DFT results

According to DFT-HSE06, Zn at the Pd position (Zn(Pd)) (next to 11 Ag and 1 Pd) in orthorhombic Ag13Pd3 (space group Amm2, no. 38) (1 out of 6) (remark: doubtful: it includes the strain energy of another functional's geometry) has a ΔE_sub of 0.4 eV.
At the DFT-r2SCAN level, tetragonal Mo2MgCaO8 (space group P422, no. 89) shows a formation energy per atom of -2.6 eV per atom.
At the PET-MAD-S 1.6 (machine-learned potential) level, the (111) surface plane of cubic In2Sc6N (space group Fm-3m, no. 225) (20.6 Å slab) shows a specific surface energy of 1.3 J m⁻².
According to HISS, the (110) surface plane of tetragonal CuCo4Sc5 (space group P4/mmm, no. 123) (6.5 Å slab) has a calculated bandgap of 0.0 eV.
At the r2SCAN+D3(BJ) level, trigonal VW3S7Te (space group P3m1, no. 156) shows a density of states within about 0.4 eV of the Fermi energy of 0.112 states/eV per atom, a spin polarization P close to the Fermi level of -50.37 % and a maximum local spin moment of 0.821 μ_B.
At the DFT-HSE06 level, a neutral Se-on-B antisite (Se(B)) in triclinic K2B2Se7 (space group P-1, no. 2) (supercell size: 44 atoms) shows a calculated width of the largest electronic gap close to EF of 0.997 eV, a calculated gap between the highest occupied and lowest unoccupied levels of 0.890 eV, a M_tot per cell of 1 μ_B and a maximum local spin moment of 0.342 μ_B.
At the HISS level, the (110) surface plane of tetragonal AlAg4 (space group I4/m, no. 87) (9.0 Å slab) (remark: doubtful) shows a WF of 4.0 eV.
At the DFT-PBEsol level, the (11-20) surface plane of hexagonal Cu2NiCo3 (space group P-6m2, no. 187) (4.9 Å slab) shows a density of states within about 0.2 eV of the Fermi energy of 1.120 states/eV per atom, a spin polarization P close to the Fermi level of -63.01 % and a maximum local spin moment of 1.898 μ_B.
According to DFT-HSE06, the (010) surface plane of orthorhombic Fe3B4 (space group Immm, no. 71) (7.4 Å slab) has a density of states within about 0.2 eV of the Fermi energy of 0.157 states/eV per atom, a spin polarization P close to the Fermi level of -14.85 % and a maximum local spin moment of 2.236 μ_B.
At the DFT-r2SCAN level, Na at the Ba position (Na(Ba)) (10-fold site) in tetragonal Ba3SiO5 (space group I4/mcm, no. 140) (1 out of 12) shows a unit cell dimension a of 7.334 Å, a unit-cell edge length c of 11.14 Å, an average distance from the impurity site to the 10 nearest atoms of 2.963 Å and a volumetric strain based on volume per atom of -0.243 %.
According to DFT (LDA), the (010) surface plane of orthorhombic Ni5Fe (space group Cmmm, no. 65) (20.8 Å slab) has a calculated bandgap of 0.0 eV.
At the HSEsol level, the (11-20) surface plane of hexagonal ZnAu3 (space group P-6m2, no. 187) (8.7 Å slab) shows a WF of 4.8 eV.
At the DFT-r2SCAN level, the (110) surface of VSnO4 (space group I41md) (6.9 Å film) shows a density of states within about 0.2 eV of the Fermi energy of 0.156 states/eV per atom, a spin polarization P close to the Fermi level of 92.24 % and a maximum local spin moment of 1.345 μ_B.
According to DFT-PBEsol, trigonal VZrHfS6 (space group P312, no. 149) has a calculated bandgap of 0.0 eV.
At the DFT-r2SCAN level, cubic Be26AsTe27 (space group F-43m, no. 216) shows a calculated width of the largest electronic gap close to EF of 1.067 eV and a calculated gap between the highest occupied and lowest unoccupied levels of 0.000 eV.
At the DFT-r2SCAN level, the (10-10) surface of Cs2ScCoBr6 (space group P-3m1) (19.7 Å film) shows a maximum local spin moment of 1.981 μ_B.
At the DFT (LDA) level, monoclinic TaGa8Te7 (space group Pm, no. 6) (middle dopant pair) shows a density of states within about 0.4 eV of the Fermi energy of 0.322 states/eV per atom.
At the PBEsol+DMFT level, triclinic Nb2Cu3O8 (space group P-1, no. 2) (remark: not the ground state) shows a maximum long-time d-shell magnetic moment in the paramagnetic phase of 0.926 μ_B and a largest unscreened (instantaneous) d-shell local moment of 0.979 μ_B.
At the BEEF-vdW level, W5Ir4Ni (space group P4/mmm) (remark: doubtful: it includes the strain energy of another functional's geometry) shows a formation energy per atom of -0.2 eV per atom.
At the MACE-MPA-0 (machine-learned potential) level, Zr2ScRhCu2Al3 (space group Amm2) shows a cell volume per atom of 17 Å^3/atom.
According to r2SCAN-L, trigonal Al2In2N3P (space group P3m1, no. 156) (remark: doubtful: it includes the strain energy of another functional's geometry) has a formation energy per atom of -0.5 eV per atom.
According to DFT-PBEsol, the (010) surface of RbK2SnSb3 (space group Cm) (8.6 Å film) has a valence band maximum below the vacuum level of 3.4 eV.
At the SOGGA level, the (11-20) surface plane of hexagonal HgCaO2 (space group P63/mmc, no. 194) (7.1 Å slab) shows a calculated minimum vertical band gap of 2.178 eV.
According to rSCAN, a neutral La vacancy (V(La)) in trigonal La2Mg6Si3 (space group P31m, no. 157) (supercell size: 66 atoms) has a density of states within about 0.4 eV of the Fermi energy of 0.276 states/eV per atom.